Within r2SCAN+rVV10, BaLa₂P [R3m, no. 160] is found to have a states at the Fermi level of 1.07 per eV per atom.